Calculated properties

HSE06 on r2SCAN geometries gives an O atom (bonded to 1 In, 1 Ga and 1 Zn at 1.81 to 2.21 Å) in amorphous InGaZnO4 (defect-free, quenched sample 4) (remark: such values missed their lab check; a learned potential made the glass) a ¹⁷O QCC (C_Q) of 4.75 MHz.